## Ag₂BaSe₂SiTe₂ [#5]
r2SCAN+rVV10 results
remark: without LO-TO splitting
highest phonon wavenumber at q = 0 (without LO–TO splitting): 409 cm⁻¹

## Ba2MnSi2O7 [P-421m]
r2SCAN+U results
remark: without LO-TO splitting
highest phonon wavenumber at q = 0 (without LO–TO splitting): 989 cm⁻¹

## AuBiSSe [#160]
r2SCAN+rVV10 results
remark: without LO-TO splitting
highest phonon wavenumber at q = 0 (without LO–TO splitting): 378 cm⁻¹

## monoclinic HO₂Tb
r²SCAN results
remark: without LO-TO splitting
highest phonon wavenumber at q = 0 (without LO–TO splitting): 3807 cm⁻¹

## GaMoSbO6 [P42nm]
r²SCAN results
remark: without LO-TO splitting
highest phonon wavenumber at q = 0 (without LO–TO splitting): 757 cm⁻¹

## orthorhombic LiO₅PTi
r²SCAN results
remark: without LO-TO splitting
highest phonon wavenumber at q = 0 (without LO–TO splitting): 1143 cm⁻¹

## N₂Nd₄Te₃ [#62]
r2SCAN+rVV10 results
remark: without LO-TO splitting
highest phonon wavenumber at q = 0 (without LO–TO splitting): 619 cm⁻¹

## CrLuO₄ [#98]
r2SCAN+U results
remark: without LO-TO splitting
highest phonon wavenumber at q = 0 (without LO–TO splitting): 901 cm⁻¹

## Ba₃Fe₂O₅Te [#123]
r²SCAN results
remark: without LO-TO splitting
highest phonon wavenumber at q = 0 (without LO–TO splitting): 700 cm⁻¹

## BaMgO₈Si₂Sr₂ [#164]
r²SCAN results
remark: without LO-TO splitting
highest phonon wavenumber at q = 0 (without LO–TO splitting): 1013 cm⁻¹

## CaNiPt3O8 [R-3m]
r2SCAN+U results
remark: without LO-TO splitting
highest phonon wavenumber at q = 0 (without LO–TO splitting): 593 cm⁻¹

## Mn₃O₆W [#148]
r2SCAN+U results
remark: without LO-TO splitting
highest phonon wavenumber at q = 0 (without LO–TO splitting): 806 cm⁻¹

## Br₃GeRb [#33]
r2SCAN+rVV10 results
remark: without LO-TO splitting
highest phonon wavenumber at q = 0 (without LO–TO splitting): 216 cm⁻¹

## AsInS [#11]
r2SCAN+rVV10 results
remark: without LO-TO splitting
highest phonon wavenumber at q = 0 (without LO–TO splitting): 290 cm⁻¹

## FLuS [#166]
r²SCAN results
remark: without LO-TO splitting
highest phonon wavenumber at q = 0 (without LO–TO splitting): 472 cm⁻¹

## Ba₂N₃Ta [#64]
r²SCAN results
remark: has imaginary modes; without LO-TO splitting
highest phonon wavenumber at q = 0 (without LO–TO splitting): 975 cm⁻¹

## Ba2S3 [I41md]
r2SCAN+rVV10 results
remark: without LO-TO splitting
highest phonon wavenumber at q = 0 (without LO–TO splitting): 478 cm⁻¹

## YBiO3 [R3c]
r²SCAN results
remark: without LO-TO splitting
highest phonon wavenumber at q = 0 (without LO–TO splitting): 609 cm⁻¹

## B₂Rh₂Sr [#70]
r²SCAN results
remark: without LO-TO splitting
highest phonon wavenumber at q = 0 (without LO–TO splitting): 740 cm⁻¹

## BMgNaO₃ [#15]
r²SCAN results
remark: without LO-TO splitting
highest phonon wavenumber at q = 0 (without LO–TO splitting): 1267 cm⁻¹

## GeLaS₃ [#14]
r²SCAN results
remark: without LO-TO splitting
highest phonon wavenumber at q = 0 (without LO–TO splitting): 417 cm⁻¹

## Ca₃Fe₂O₆ [#139]
r2SCAN+U results
remark: has imaginary modes; without LO-TO splitting
highest phonon wavenumber at q = 0 (without LO–TO splitting): 696 cm⁻¹

## Sc₂SrTe₄ [#62]
r2SCAN+rVV10 results
remark: without LO-TO splitting
highest phonon wavenumber at q = 0 (without LO–TO splitting): 252 cm⁻¹

## NbO₆Sr₂V [#87]
r2SCAN+U results
remark: without LO-TO splitting
highest phonon wavenumber at q = 0 (without LO–TO splitting): 805 cm⁻¹

## CrHf₃Se₈ [#166]
r2SCAN+rVV10 results
remark: without LO-TO splitting
highest phonon wavenumber at q = 0 (without LO–TO splitting): 249 cm⁻¹